Relaxed structures from a DFT study of interstitial O near the interface of amorphous La2O3 on amorphous SiO2

They can include metastable forms and reference structures, such as a clean host or a free molecule. Learned potentials proposed many of the starting structures, and made any amorphous part.

A periodic cell (La72O249Si70, charge -2), relaxed in HSE06:
391
Lattice="11 11 0 -11 11 0 0 0 26.0342" pbc="T T T"
Si 1.359 3.963 0.035
O 1.361 16.441 0.025
La -6.126 10.445 0.133
La 4.951 10.487 0.097
Si 1.352 14.865 0.136
O 5.674 8.142 0.22
O -5.364 8.109 0.286
O 0.993 8.269 0.309
O 0.962 19.182 0.326
La -9.662 11.944 0.433
La 1.326 11.862 0.501
O -3.602 10.77 0.599
O 7.425 10.833 0.568
La -2.261 3.094 0.791
O 0.11 3.311 0.819
O 2.712 3.421 0.821
O -1.035 11.396 0.834
O 9.982 11.462 0.8
La -2.308 14.007 0.805
La -0.662 6.551 0.923
O 0.092 14.219 0.91
O 2.703 14.298 0.907
La -0.683 17.486 0.995
O -8.022 10.525 1.095
O 3.065 10.556 1.095
La 2.838 7.113 1.397
La 2.805 18.039 1.443
O -4.905 14.341 1.533
O 6.117 14.314 1.544
O -2.178 5.01 2.24
O -2.212 15.919 2.242
O -5.646 10.642 2.444
O 5.445 10.675 2.432
O -1.558 8.295 2.501
La 7.255 9.044 2.531
O -1.57 19.167 2.525
O 0.935 6.284 2.591
La -3.827 9.025 2.584
O 0.863 17.28 2.707
La -4.533 5.385 2.759
O -9.712 12.082 2.835
O 8.634 13.124 2.832
O 4.097 5.723 2.887
O -2.475 13.002 2.85
La -4.532 16.351 2.855
O 4.086 16.674 2.935
O 1.263 11.851 2.979
La 2.63 3.925 3.339
O -7.926 8.349 3.306
O 3.064 8.422 3.292
La -0.952 10.984 3.283
La 10.127 11.16 3.255
La -4.75 12.623 3.371
La 2.757 14.818 3.42
La -7.996 10.627 3.506
La 3.237 10.701 3.475
La 6.442 12.611 3.473
O 6.422 7.495 4.046
O -4.631 7.466 4.066
O -7.01 13.323 4.123
O 4.109 13.18 4.164
La -0.078 7.469 4.292
O 8 10.255 4.341
La -1.446 14.849 4.253
La -1.559 3.89 4.375
La -0.06 18.599 4.353
O -3.06 10.124 4.471
O 6.875 15.1 4.474
O -4.097 15.051 4.575
O 0.6 20.885 4.601
O 0.885 3.878 4.928
La 4.026 7.185 4.924
O 0.132 9.692 4.927
O 0.941 14.671 4.885
O -0.869 1.663 5.003
La -7.006 7.116 4.97
O -0.912 12.603 5.009
O 3.618 4.959 5.582
O -1.463 6 5.598
O 3.548 15.863 5.604
O -1.243 16.788 5.633
O -4.68 12.41 5.659
La 1.307 1.639 5.786
La 1.187 12.498 5.781
O 6.677 12.608 5.755
O 1.737 7.352 5.963
O 2.918 10.699 5.959
O -7.98 10.783 6.005
O 1.74 18.333 6.006
La 7.475 8.437 6.115
La -3.569 8.378 6.165
La -5.751 14.379 6.173
La 5.366 14.463 6.198
La -2.593 11.854 6.38
La 8.684 11.777 6.56
La 1.613 5.182 6.847
O 5.198 8.167 6.823
La 1.432 16.12 6.771
O -5.753 8.076 6.894
O -1.254 19.908 6.924
La 1.303 9.401 6.997
La 1.151 20.491 6.967
O -0.003 0.692 7.541
O -2.12 3.085 7.533
O -3.646 10.234 7.631
O 7.246 10.211 7.622
La -6.235 10.451 7.649
O -2.277 13.943 7.574
O 1.807 2.917 7.658
O -0.388 11.154 7.717
O 1.504 13.753 7.698
La 4.83 10.431 7.77
La -2.314 16.39 7.783
La -2.161 5.577 7.891
O -4.723 4.886 8.035
O -2.181 7.88 8.003
O -4.794 15.649 8.086
O -5.974 12.824 8.291
O 5.009 12.976 8.251
O -3.332 18.385 8.406
O 0 5.228 8.599
O -8.286 9.669 8.644
O -0.14 16.155 8.569
O 2.768 9.795 8.657
O 2.882 16.355 8.808
O 3.035 5.456 8.898
La 5.208 6.774 8.932
La -0.266 2.639 8.999
La -6.206 6.741 9.033
La 8.983 9.188 9.101
La -0.42 13.694 9.13
La -1.656 9.812 9.196
La -3.971 13.704 9.247
La 7.095 13.865 9.156
La 3.176 13.888 9.338
La -7.671 14.005 9.384
O -5.857 9.099 9.828
O 5.183 9.088 9.82
O 8.928 12.349 9.907
O -2.512 4.512 10.136
O -2.071 12.253 10.08
O -2.488 15.357 10.123
La 1.1 17 10.415
O -0.276 19.16 10.446
La 1.271 5.989 10.46
O 0.193 8.684 10.557
O 1.266 3.612 10.661
O 1.108 14.62 10.704
La -8.01 9.8 10.829
O -8.261 12.176 10.847
O 2.575 12.177 10.844
La 2.717 9.709 10.88
O -4.91 6.533 11.102
O 3.15 18.198 11.11
O 6.102 6.541 11.204
O 3.084 7.303 11.367
O -2.489 9.776 11.441
O 8.393 9.76 11.408
O 6.506 13.335 11.484
O 4.146 14.747 11.48
O -4.473 13.333 11.593
O -6.809 14.772 11.592
La -4.585 8.785 11.663
La 6.277 8.83 11.755
La -2.996 5.286 12.106
La 8.577 12.107 12.062
La -2.978 16.285 12.065
La -2.448 12.11 12.261
Si 5.376 14.104 12.341
O -6.052 10.505 12.414
La 2.041 2.521 12.501
O 4.709 10.455 12.482
La 1.98 13.531 12.512
Si -5.581 14.128 12.452
O -0.304 6.228 12.616
La -0.809 19.658 12.606
La -0.695 8.719 12.654
La 4.236 17.037 12.728
O -0.353 17.169 12.669
La 4.26 6.053 12.803
O 0.029 1.44 12.928
O -9.475 9.623 12.953
O 1.493 9.758 13.115
O 0.009 12.453 13.086
O 5.987 15.368 13.131
O -2.184 3.307 13.22
O 1.93 4.952 13.227
O -4.944 15.386 13.219
O 1.944 15.98 13.216
O -2.807 7.558 13.348
O 4.597 13.03 13.335
O -2.168 14.338 13.265
O -6.365 13.036 13.421
O -2.825 18.541 13.395
Si -6.232 11.427 13.696
Si 4.677 11.441 13.724
Si 0.567 5.577 13.818
Si 0.57 16.547 13.843
O -5.31 7.641 13.861
O 9.498 10.679 13.909
O 5.676 7.659 13.964
O -1.497 10.66 14.04
Si -0.399 0.756 14.342
Si -8.972 10.127 14.386
O -7.678 11.122 14.373
O 3.284 11.24 14.543
Si -0.419 11.76 14.495
Si -3.866 7.688 14.572
Si 7.136 7.713 14.63
Si 2.014 10.215 14.55
O 6.033 11.28 14.63
Si -1.56 3.442 14.686
O -0.313 4.5 14.671
O -4.911 11.282 14.657
Si -1.556 14.462 14.737
O -0.238 15.427 14.712
O 0.959 6.796 14.893
O 0.945 17.759 14.921
O -10.133 11.034 15.102
O -1.01 2.006 15.235
O -8.502 8.838 15.268
O 0.836 11.076 15.3
O -1.109 13.008 15.336
O 3.523 6.343 15.422
O 2.498 8.884 15.363
O -3.662 9.077 15.409
O 7.371 9.138 15.399
O 3.53 17.318 15.405
O -2.734 4.01 15.684
O -3.56 6.517 15.663
Si 2.221 7.348 15.728
O -2.713 15.097 15.707
Si 2.228 18.322 15.709
O -3.553 17.598 15.774
Si -4.286 10.462 15.912
Si 6.709 10.51 15.888
O 5.651 15.729 16.192
O -5.338 15.772 16.209
Si -3.744 5.082 16.35
Si -3.737 16.134 16.395
Si 4.25 5.431 16.605
O 7.82 11.448 16.612
Si 4.243 16.398 16.59
O -3.178 11.347 16.701
O -5.522 10.196 16.922
O 3.14 4.318 16.988
O 5.527 10.226 16.956
O 3.126 15.29 16.973
O 2.082 7.326 17.346
O 2.1 18.344 17.326
O 0.982 2.913 17.731
O 1.003 13.839 17.741
O 4.489 6.443 17.846
O 4.482 17.408 17.834
O -3.378 5.141 17.944
Si -2.696 12.125 18.027
Si 8.302 12.155 17.974
O -3.382 16.14 17.992
O -1.092 1.351 18.079
O -1.088 12.297 18.138
Si 2.395 3.539 18.189
O -3.399 13.575 18.177
O 7.578 13.584 18.202
Si 2.397 14.515 18.188
Si 3.327 7.445 18.389
Si 3.333 18.421 18.385
O -7.082 8.897 18.544
O 3.904 8.927 18.52
Si -5.805 9.861 18.465
Si 5.202 9.871 18.485
O -7.596 13.357 18.612
O 3.435 13.373 18.649
Si -0.234 2.554 18.742
Si -0.221 13.519 18.756
O -1.226 3.828 18.917
Si -2.845 3.938 18.889
O -1.199 14.808 18.883
Si -2.819 14.917 18.888
O -4.479 9.146 19.1
O 6.496 9.127 19.159
O -6.162 11.222 19.264
O 4.846 11.225 19.296
O 7.879 11.294 19.253
O 1.988 4.522 19.42
O -3.146 11.343 19.353
O 1.958 15.518 19.392
O 2.854 6.947 19.822
Si -7.218 12.314 19.782
Si 3.789 12.314 19.814
O 2.842 17.925 19.813
Si -3.392 9.921 20.028
Si 7.628 9.922 20.016
O 0.378 2.16 20.196
O -1.942 9.221 20.238
O 9.07 9.212 20.241
O 0.38 13.168 20.227
O -8.546 11.551 20.293
O 2.452 11.556 20.305
O -3.356 4.084 20.413
O -3.293 15.033 20.426
Si 2.534 5.548 20.543
Si 2.5 16.529 20.53
O -6.563 13.204 20.967
O 4.426 13.185 21.021
O 3.893 4.863 21.072
Si -9.882 12.022 21.091
Si 1.12 12.022 21.112
O 3.844 15.831 21.075
O 0.319 8.208 21.206
O 0.078 10.804 21.175
O 0.346 19.215 21.206
O 0.072 21.808 21.177
Si -0.734 9.426 21.324
Si -0.722 20.418 21.328
O -4.149 10.164 21.419
O 6.926 10.268 21.417
O 1.523 5.958 21.749
O 1.489 16.94 21.734
Si -6.559 14.563 21.839
Si 4.402 14.556 21.875
Si -3.543 3.845 21.997
Si -3.495 14.819 22.009
Si 1.356 7.516 22.246
O 2.865 8.149 22.201
O 2.874 19.094 22.233
O -5.079 14.885 22.339
Si 1.351 18.492 22.257
O 5.881 14.907 22.36
O -9.36 12.591 22.512
O 1.635 12.579 22.541
O -2.963 13.367 22.521
O 8.001 13.391 22.487
O -2.845 5.019 22.831
O -1.457 9.465 22.752
O -2.808 16.003 22.841
O -1.435 20.422 22.758
Si -4.698 10.117 22.904
Si 6.33 10.153 22.88
O 4.777 9.737 22.977
O -6.247 9.702 23.057
O -7.462 14.359 23.16
O 3.498 14.361 23.198
Si 3.886 8.444 23.401
Si -7.13 8.395 23.453
O -4.633 11.575 23.588
O 6.374 11.591 23.616
O 0.856 7.824 23.744
O 7.178 9.074 23.724
O -6.11 7.212 23.828
O 4.907 7.259 23.766
O -3.83 9.06 23.755
Si -8.526 13.247 23.752
Si 2.464 13.217 23.794
O 0.845 18.78 23.755
O -2.001 7.167 23.931
Si -2.246 8.738 23.932
Si -3.451 12.662 23.913
Si 7.556 12.695 23.899
Si -2.246 19.734 23.947
O -2.026 18.159 24.009
Si -2.686 5.734 24.275
Si -2.697 16.706 24.299
O 1.393 3.085 24.632
O -2.226 11.854 24.611
O 8.804 11.891 24.56
O 0.974 10.403 24.724
O 1.381 14.012 24.715
O -7.957 8.721 24.814
O 3.07 8.777 24.769
O -10.049 10.352 24.753
O -7.639 12.385 24.78
O 3.391 12.364 24.794
Si 1.369 8.895 24.923
O -4.03 13.725 24.942
O 6.991 13.759 24.933
O -4.117 6.044 24.997
O -4.167 16.991 24.956
Si 1.341 19.845 24.957
O -1.782 4.995 25.334
Si -5.497 6.849 25.314
Si 5.497 6.878 25.258
O -1.8 9.31 25.366
O 9.194 9.349 25.364
O -1.824 15.95 25.372
La -6.15 14.559 25.739
La 4.848 14.483 25.782
O 1.345 5.538 25.937
O 4.496 5.83 25.95
Si -2.174 10.814 25.91
Si 8.851 10.871 25.872
O 4.55 16.762 26.02
